DFT-LDA predicts that the (100) face of tetragonal In2AlAs3 in No. 119 (10.5-Å-thick slab) has an electron affinity of 4.40 eV.
HSE06@PBE gives the (11-20) face of trigonal magnesium germanium nitride in No. 156 (6.4-Å-thick slab) an electron affinity of 3.71 eV.
r2SCAN meta-GGA gives the (110) face of orthorhombic LaSO in No. 64 (5.4-Å-thick slab) an electron affinity of 1.66 eV.
HSE06@PBE gives the (100) surface of Rb2S3 in Cmc21 (14.7 Å film) an electron affinity of 2.76 eV.